First-principles data

With GGA-PBEsol, we obtain for InAl2PBi2 [No. 156] an atomic volume of 29.5 Å^3/atom.